Calculated properties

| crystal | case | functional | remark | energy to split into adsorbed clusters of 2 and 2 atoms [eV] |
|---|---|---|---|---|
| 4-atom Nb cluster on the bare, p(2×2)-reconstructed Ge(100) surface with buckled dimers | putative global minimum, unreacted with the surface | r2SCAN+rVV10 | this method missed its lab check; an atom lies within the surface; rests on an intact structure that is metastable against reacting with the surface; the flat form isn't level | 2.32 |